{"compound": "the reaction AlBr2* → AlBr* + Br* on Mo(321)", "method": "harmonic transition-state theory on optB88-vdW//rev-vdW-DF2", "remark": "the same calculation in rev-vdW-DF2 missed its lab check on barriers; no saddle, as the path falls straight to the products; a reactant or product has no intact minimum", "log10 of the backward rate constant in site⁻¹ s⁻¹ at 300 °C and unit coverages": 5.3}
{"compound": "second transition state for Si–Ge bond cleavage in SiH(GeH3)2-GeH3 (SiGe cluster model) by HF in aqueous solution", "system": "3 further explicit waters, etchant at 1 mol/L, associative path; at this point: Si-Ge breaks and H transfer", "method": "B3LYP-D4/C-PCM", "silicon–germanium separation along the bond to the leaving group [angstrom]": 3.321, "modulus of the imaginary frequency ωi [cm⁻¹]": 204}
{"compound": "Rh(111) (clean surface)", "system": "C atom (bonded to O and 2 C, and to Rh of the surface) of intact adsorbed acetone, adsorbate coverage of 1.01 per nm²", "method": "PBEsol ΔSCF on r²SCAN+rVV10 geometries", "remark": "not checked against measurements", "core-level C 1s binding-energy shift (relative to C bonded to O and 2 C in gaseous acetone, after adding the adsorbate-free surface's work function) [eV]": -3.42}
{"compound": "borosilicate glass with an atomic ratio B:Si = 4:15 (modeled as Si30B8O72)", "system": "reaction B-O + H2O → B-OH + H-O of one molecule with one B-O bond, one reaction site chosen for a low transition state: 1.36 Å bond, attacked B 3-fold coordinated by O, leaving O linked to 1 B and 1 Si at 141° from the bond", "method": "PBE0-D3(BJ) on r²SCAN+rVV10 geometries", "remark": "the glass is a bond-switching model", "calculated Eg(Γ) before the molecule arrives [eV]": 8.24, "calculated Γ-point band gap of the supercell in the pre-reaction complex [eV]": 7.83, "calculated Eg(Γ) at the transition state [eV]": 8.18, "calculated Γ–Γ gap of the periodic cell in the product configuration [eV]": 8.34}
{"compound": "the reaction SiHCl2* → SiHCl* + Cl* on Si-terminated Mo5Si3(110)", "method": "RPBE//rev-vdW-DF2", "remark": "not checked against measurements", "reaction energy at infinite separation of the adsorbed species [eV]": -0.08}
{"compound": "amorphous Ga-Zn oxide (Ga:Zn = 5:1)", "system": "Ga atom (neighbours O at 1.84, 1.86 and 1.97 Å; nearest metal Zn at 3.02 Å; 1.81 Å from the defect) with the most spin in its sphere at an O vacancy (charge +1; the missing O was bonded to 2 Ga and 1 Zn; nearest metals Ga at 1.8 Å, Zn at 2.0 Å, Ga at 2.7 Å, Ga at 3.2 Å and Ga at 3.7 Å)", "method": "HSE06 on r²SCAN geometries", "remark": "a learned potential made the glass; this form is never the stable one in HSE06", "s-like net spin within the atom's PAW radius [electrons]": 0.137, "p-electron spin moment of the atom within its PAW sphere [electrons]": 0.110, "d-orbital spin population in the atom's PAW sphere [electrons]": 0.005}
{"compound": "Rh2Si", "space_group": "Pnma, #62", "system": "off-center substitutional O at the Rh site, Rh 4c site with nearest-neighbor Si at 2.47 Å", "method": "GGA-PBEsol", "remark": "not checked against measurements", "defect formation energy relative to the lowest-energy O site at the Rh-rich limit where a native defect becomes spontaneous [eV]": 1.00, "defect formation energy relative to the lowest-energy O site at the Si-rich limit where a native defect becomes spontaneous [eV]": 0.05, "formation energy above that of the most favorable O site, for chemical potentials at the middle of their allowed range [eV]": 0.05}
{"compound": "amorphous oxide of In and Ga in the atomic ratio 3:1", "system": "In atom (bonded to 6 O; 3.86 Å from the defect) at an O vacancy holding two H (charge 0; as two H on metals; the missing O was bonded to 3 In; nearest metals In at 1.9 Å, In at 2.1 Å, In at 2.1 Å, In at 3.7 Å and In at 3.7 Å)", "method": "r²SCAN", "remark": "such values missed their lab check, which had only other elements; a learned potential made the glass", "¹¹⁵In NMR quadrupolar coupling parameter C_Q [MHz]": -162, "quadrupolar asymmetry parameter ηQ": 0.42}